At the rev-vdW-DF2 level, iodine incorporated on the tellurium sublattice (I_Te) (next to 3 W) in NbTe4W (No. 187) (substituted fraction x = 1/16) (remark: doubtful: the average over energy may be far from the value at the Fermi level itself, and can even change the other way) shows a density of states N(E) averaged over approximately E_F ± 0.4 eV of 0.475 states/eV per atom. According to r²SCAN, Mo2P4TaW (No. 38) has a density of states N(E) averaged over approximately E_F ± 0.4 eV of 0.428 states/eV per atom. According to r²SCAN, neutral hydrogen at an interstitial site (H_i) in CSi3 (No. 44) (calculated in a cell of 40 atoms) has a density of states N(E) averaged over approximately E_F ± 0.4 eV of 0.071 states/eV per atom. According to PBE+D3(BJ), P substituting for S (site 6 of 6) in Mo3VS6Te2 (P3m1) (1 in 18) has a density of states N(E) averaged over approximately E_F ± 0.4 eV of 0.268 states/eV per atom, a degree of spin polarisation around E_F of -20.03 %, a cell spin magnetic moment of 2.672 Bohr magnetons and a maximum site-projected spin moment of 0.774 Bohr magnetons. At the TPSS level, Cr3Ga (No. 223) shows a density of states N(E) averaged over approximately E_F ± 0.4 eV of 0.662 states/eV per atom. According to rev-vdW-DF2, germanium incorporated on the silicon sublattice (Ge_Si) (next to 3 Hf, 4 Pt and 3 Si) in HfPtSi2 (No. 31) (substituted fraction x = 1/16) has a density of states N(E) averaged over approximately E_F ± 0.4 eV of 0.346 states/eV per atom. At the PBE+D3(BJ) level, tantalum incorporated on the niobium sublattice (Ta_Nb) (site 1 of 2) in MoNb2S8W (No. 25) (substituted fraction x = 1/8) shows a density of states N(E) averaged over approximately E_F ± 0.4 eV of 0.435 states/eV per atom. At the PBEsol level, O substituting for C in HfNbCN (R3m) (1 in 7) shows a density of states N(E) averaged over approximately E_F ± 0.4 eV of 0.345 states/eV per atom. At the PBE level, ZrAlB4 (Pmmm) shows a density of states N(E) averaged over approximately E_F ± 0.4 eV of 0.169 states/eV per atom. At the r²SCAN level, silver incorporated on the copper sublattice (Ag_Cu) (site 3 of 3) in η2-AlCu (substituted fraction x = 1/15) shows a density of states N(E) averaged over approximately E_F ± 0.4 eV of 0.184 states/eV per atom. At the PBEsol level, indium incorporated on the copper sublattice (In_Cu) in BBaCuLaO5 (No. 100) (substituted fraction x = 1/4) shows a density of states N(E) averaged over approximately E_F ± 0.4 eV of 0.045 states/eV per atom. According to PW91, neutral antisite zinc on the hafnium sublattice (Zn_Hf) in C15 HfZn2 (No. 227) (calculated in a cell of 24 atoms) has a density of states N(E) averaged over approximately E_F ± 0.4 eV of 0.712 states/eV per atom. At the rVV10 level, P substituting for O in IrO2 (P42/mnm) (1 in 16) shows a density of states N(E) averaged over approximately E_F ± 0.4 eV of 0.461 states/eV per atom. According to r²SCAN+SOC, CN2NbTa2 (No. 1) has a density of states N(E) averaged over approximately E_F ± 0.4 eV of 0.218 states/eV per atom. According to optB88-vdW, a neutral Sr vacancy (next to 12 Sr) in BaSr4 (R-3m) (35-atom cell) has a density of states N(E) averaged over approximately E_F ± 0.4 eV of 1.299 states/eV per atom. According to PBE, PbFe2ZrO6 (R3) (remark: not the ground state; doubtful: the average over energy may be far from the value at the Fermi level itself, and can even change the other way) has a density of states N(E) averaged over approximately E_F ± 0.4 eV of 0.246 states/eV per atom and a degree of spin polarisation around E_F of -10.72 %.